First-principles data

Cu₂GaO₄Sc [P3̄m1, trigonal], +3% biaxial strain in (0001), no Poisson relaxation / DFT-PBE / mean distance to the nearest neighbour: 1.928 Å / shortest distance from Ga to its first shell of neighbours: 2.101 Å / longest distance from Ga to its first shell of neighbours: 2.101 Å
As₂GaIn₃P₂ [P4̄m2, tetragonal], under +4.5% shear between [100] and [001] / DFT-PBE / mean distance to the nearest neighbour: 2.544 Å / shortest distance from P to its first shell of neighbours: 2.565 Å / longest distance from P to its first shell of neighbours: 2.605 Å
AlGaO₃ [Cm, monoclinic], -4.5% biaxial strain in (001), no Poisson relaxation / DFT-PBEsol / mean distance to the nearest neighbour: 1.791 Å / shortest distance from Ga to its first shell of neighbours: 1.791 Å / longest distance from Ga to its first shell of neighbours: 1.987 Å
Cd₃Mg₃O₈Sn₂ [Pmm2, orthorhombic], cell parameters taken from Mg₃Cd₃Zn₂O₈ / DFT-PBE / mean distance to the nearest neighbour: 2.121 Å / mean distance from the Sn site to its 6 nearest neighbours: 2.267 Å
copper indium diselenide (CuInSe₂) [I4̄2d, tetragonal], cell parameters taken from CuGaSe₂ / DFT-r2SCAN / mean distance to the nearest neighbour: 2.372 Å / mean distance from the In site to its 4 nearest neighbours: 2.534 Å
AlBi₂Ga [P4̄m2, tetragonal], under +4.5% shear between [100] and [001] / DFT-PBE / mean distance to the nearest neighbour: 2.770 Å / shortest distance from Al to its first shell of neighbours: 2.769 Å / longest distance from Al to its first shell of neighbours: 2.813 Å
mercury telluride (HgTe) [F4̄3m, cubic], under +1.5% shear between [110] and [001] / DFT-PBEsol / mean distance to the nearest neighbour: 2.817 Å / shortest distance from Te to its first shell of neighbours: 2.817 Å / longest distance from Te to its first shell of neighbours: 2.821 Å
InO₇Si₂Y [C2, monoclinic], -3% [001] uniaxial strain, lateral dimensions fixed / DFT-PBE / mean distance to the nearest neighbour: 1.735 Å / shortest distance from In to its first shell of neighbours: 2.164 Å / longest distance from In to its first shell of neighbours: 2.203 Å
HfO₆Pb₂Sn [Pmm2, orthorhombic], cell parameters taken from Pb₂TiSnO₆ / DFT-PBE / mean distance to the nearest neighbour: 2.121 Å / mean distance from the Hf site to its 5 nearest neighbours: 2.028 Å
Pt₂Sr [Fd3̄m, cubic], cell parameters taken from BaPt₂ / DFT-PBEsol / mean distance to the nearest neighbour: 2.951 Å / mean distance from the Sr site to its 16 nearest neighbours: 3.308 Å
quartz-type germanium dioxide / DFT-PBEsol (remark: doubtful) / mean distance to the nearest neighbour: 1.752 Å
CaPtCdSn [Amm2], +3% biaxial strain in the (010) plane, other dimensions held / DFT-PBEsol / mean distance to the nearest neighbour: 2.844 Å / shortest distance from Sn to its first shell of neighbours: 2.744 Å / longest distance from Sn to its first shell of neighbours: 3.572 Å
AlMg [R3̄m, rhombohedral], cell parameters taken from InAl / DFT-PBEsol / mean distance to the nearest neighbour: 3.057 Å / mean distance from the Mg site to its 12 nearest neighbours: 3.098 Å
CuLiO₂ [P3m1, trigonal], under +3.6% shear between [112̄0] and [0001] / DFT-PBEsol (remark: doubtful: the cell may not be fully relaxed) / mean distance to the nearest neighbour: 1.927 Å / shortest distance from Cu to its first shell of neighbours: 1.936 Å / longest distance from Cu to its first shell of neighbours: 2.060 Å
GeSi₃ [P3m1, trigonal], +3% biaxial strain in (0001), no Poisson relaxation / DFT-PBE / mean distance to the nearest neighbour: 2.427 Å / shortest distance from Ge to its first shell of neighbours: 2.462 Å / longest distance from Ge to its first shell of neighbours: 2.466 Å
NbSe₄W [P6̄m2, hexagonal], cell parameters taken from NbWS₄ / rev-vdW-DF2 / mean distance to the nearest neighbour: 2.538 Å / mean distance from the Se site to its 3 nearest neighbours: 2.538 Å
Sr2Pt2Cd [Immm], +2.25% shear strain between [100] and [010] / DFT-r2SCAN / mean distance to the nearest neighbour: 2.919 Å / shortest distance from Pt to its first shell of neighbours: 2.712 Å / longest distance from Pt to its first shell of neighbours: 2.824 Å
Cd₂ClP [P3m1, trigonal], cell parameters taken from Hg₂PCl / DFT-r2SCAN / mean distance to the nearest neighbour: 2.547 Å / mean distance from the Cd site to its first shell of neighbours: 2.492 Å
AlCHf₃ [Pm3̄m, cubic], cell parameters taken from Ti₃AlC / DFT-PBEsol / mean distance to the nearest neighbour: 2.243 Å / mean distance from the Hf site to its 2 nearest neighbours: 2.071 Å
tetragonal CuMnAs [P4/nmm], +3% biaxial strain in the (001) plane, other dimensions held / DFT-PBE / mean distance to the nearest neighbour: 2.500 Å / shortest distance from Mn to its first shell of neighbours: 2.467 Å / longest distance from Mn to its first shell of neighbours: 2.923 Å
Se₃TeTiW, 2D slab, in-plane strain: -0.75%, biaxial / DFT-PBE / mean distance to the nearest neighbour: 2.583 Å / height between the outermost atoms: 3.545 Å / shortest distance from W to its first shell of neighbours: 2.554 Å / longest distance from W to its first shell of neighbours: 2.736 Å
S₄SnTi [Cm, monoclinic], -3% biaxial strain in (100), no Poisson relaxation / r2SCAN+D3(BJ) / mean distance to the nearest neighbour: 2.441 Å / shortest distance from S to its first shell of neighbours: 2.405 Å / longest distance from S to its first shell of neighbours: 2.574 Å
Ba₄HfO₁₂Pb₂Zr [Cmmm, orthorhombic], cell parameters taken from Ba₄HfZrTi₂O₁₂ / DFT-PBE / mean distance to the nearest neighbour: 2.219 Å / mean distance from the Pb site to its 5 nearest neighbours: 2.080 Å
germanium phosphide (GeP), 2D slab, in-plane strain: -0.5%, biaxial / DFT-r2SCAN / mean distance to the nearest neighbour: 2.335 Å / height between the outermost atoms: 4.912 Å / shortest distance from P to its first shell of neighbours: 2.329 Å / longest distance from P to its first shell of neighbours: 2.367 Å